r2SCAN ΔSCF on r2SCAN+rVV10 geometries gives a Mg atom (in HMgO; bonded to O, and to 3 O of the surface) of the adsorbed product of the step O-Mg(C5H5)* + H2O → O-Mg(OH)* + CpH (earlier: MgCp2 binds at O-H and loses Cp as CpH) on (111) facet of MgO, hydroxylated to 13.1 bridging OH per nm² (coverage 1.09 × 10¹⁴ cm⁻²) (remark: not checked against measurements; the product may have lower forms) a core-level Mg 2p3/2 binding-energy shift (relative to Mg bonded to 10 C in gaseous MgCp2) of -4.29 eV, an initial-state part of the Mg 2p3/2 shift (relative to Mg bonded to 10 C in gaseous MgCp2) of -3.98 eV and a final-state (screening) part of the Mg 2p3/2 shift (relative to Mg bonded to 10 C in gaseous MgCp2) of -0.31 eV.